With DFT (r2SCAN), we obtain for orthorhombic CeAsSe (space group Pnma) a current spin polarization of -48 %.